Compound & Space group & System & Method & Result & measured \\
\hline
Pd8Mn & P-1 & - & r2SCAN & ρ_calc 11.20 g/cm^3; energy relative to competing phases 17 meV per atom; atomization energy per atom 4.17 eV per atom; electronic density of states at the Fermi level N(EF) 1.10 per eV per atom & - \\
AlGaIn2Cu4S8 & P-4 & - & r2SCAN & ρ_calc 4.39 g/cm^3; energy relative to competing phases 4 meV per atom; atomization energy per atom 3.89 eV per atom & - \\
Be3CaO4 & P-62c & - & r2SCAN & ρ_calc 2.79 g/cm^3; energy relative to competing phases 77 meV per atom; atomization energy per atom 6.05 eV per atom & - \\
Bi4HgMg3Sr2 & C2/m & - & r2SCAN+rVV10 & ρ_calc 6.72 g/cm^3; energy relative to competing phases 32 meV per atom; atomization energy per atom 2.67 eV per atom & - \\
BiYO & P-1 & - & r2SCAN+rVV10 & ρ_calc 7.61 g/cm^3; energy relative to competing phases 63 meV per atom; atomization energy per atom 5.67 eV per atom; electronic density of states at the Fermi level N(EF) 0.18 per eV per atom & - \\
BiPbAlGaMgLi & Pm & - & r2SCAN & ρ_calc 6.02 g/cm^3; energy relative to competing phases 107 meV per atom; atomization energy per atom 2.63 eV per atom; electronic density of states at the Fermi level N(EF) 0.26 per eV per atom & - \\
Mo2Sb3P2 & P1 & - & r2SCAN+rVV10 & ρ_calc 6.76 g/cm^3; energy relative to competing phases 50 meV per atom; atomization energy per atom 4.29 eV per atom; electronic density of states at the Fermi level N(EF) 0.30 per eV per atom & - \\
TiO2 (titanium dioxide) & Pn-3m & - & r2SCAN & ρ_calc 3.55 g/cm^3; energy relative to competing phases 222 meV per atom; atomization energy per atom 6.56 eV per atom & TiO2 (phase not stated): cohesive energy 1913 kJ/mol (atomisation enthalpy at 298 K); TiO2 (rutile, P42/mnm): density 4.25 g/cm³ (synthetic) \\
AlHf6P2 & I4/mcm & - & r2SCAN+rVV10 & ρ_calc 11.74 g/cm^3; atomization energy per atom 6.55 eV per atom; electronic density of states at the Fermi level N(EF) 0.198 per eV per atom & - \\
RuCoO3 & Pmn21 & - & r2SCAN+U & ρ_calc 6.29 g/cm^3; energy relative to competing phases 22 meV per atom; electronic density of states at the Fermi level N(EF) 0.22 per eV per atom & - \\
Nb3Ti2C & P-1 & - & r2SCAN & ρ_calc 6.85 g/cm^3; energy relative to competing phases 31 meV per atom; atomization energy per atom 6.39 eV per atom; electronic density of states at the Fermi level N(EF) 0.93 per eV per atom & - \\
Fe3Co4 & I4/mmm & - & r2SCAN & ρ_calc 8.45 g/cm^3; energy relative to competing phases -1 meV per atom; atomization energy per atom 4.89 eV per atom; electronic density of states at the Fermi level N(EF) 0.37 per eV per atom & - \\
WP2Se7 & C2 & - & r2SCAN+rVV10 & ρ_calc 4.53 g/cm^3; energy relative to competing phases 137 meV per atom; atomization energy per atom 3.52 eV per atom & - \\
GaYSrTe4 & P2/c & - & r2SCAN & ρ_calc 5.06 g/cm^3; energy relative to competing phases 94 meV per atom; atomization energy per atom 3.80 eV per atom & - \\
Zr3ScN5 & Cm & no spin & r2SCAN & ρ_calc 5.44 g/cm^3; atomization energy per atom 6.87 eV per atom & - \\
Sn2AlCuAs4 & I-4 & - & r2SCAN & ρ_calc 5.25 g/cm^3; energy relative to competing phases 3 meV per atom & - \\
Fe2SnGe & P6/mmm & - & r2SCAN & ρ_calc 7.54 g/cm^3; energy relative to competing phases 106 meV per atom; atomization energy per atom 4.06 eV per atom; electronic density of states at the Fermi level N(EF) 0.46 per eV per atom & - \\
V8La7O24 & P1 & - & r2SCAN & ρ_calc 6.28 g/cm^3; energy relative to competing phases 10 meV per atom; atomization energy per atom 6.65 eV per atom & - \\
Pt2IrO6 & Pmn21 & - & r2SCAN & ρ_calc 11.71 g/cm^3; energy relative to competing phases 5 meV per atom; atomization energy per atom 4.68 eV per atom; electronic density of states at the Fermi level N(EF) 0.16 per eV per atom & - \\
W14Nb13Al54O81 & P321 & - & r2SCAN & ρ_calc 6.73 g/cm^3; energy relative to competing phases 43 meV per atom; atomization energy per atom 6.55 eV per atom; electronic density of states at the Fermi level N(EF) 0.10 per eV per atom & - \\
NbTaIrO7 & P21/c & - & r2SCAN+rVV10 & ρ_calc 8.44 g/cm^3; energy relative to competing phases 22 meV per atom; atomization energy per atom 6.66 eV per atom; electronic density of states at the Fermi level N(EF) 0.17 per eV per atom & - \\
SrMnGa2O6 & C2/c & - & r2SCAN+U & ρ_calc 4.88 g/cm^3; energy relative to competing phases 19 meV per atom & - \\
AuNi2Fe & I4/mmm & - & r2SCAN & ρ_calc 12.08 g/cm^3; energy relative to competing phases 28 meV per atom; atomization energy per atom 4.41 eV per atom; electronic density of states at the Fermi level N(EF) 0.52 per eV per atom & - \\
TaRhGe & Pnma & - & r2SCAN+D4 & ρ_calc 13.04 g/cm^3; energy relative to competing phases 9 meV per atom; electronic density of states at the Fermi level N(EF) 0.17 per eV per atom & - \\